SrPdIn [C2/m, no. 12] by DFT-r2SCAN -> nearest neighbours (Pd–In) 2.70 Å, nearest neighbours (Sr–Pd) 2.96 Å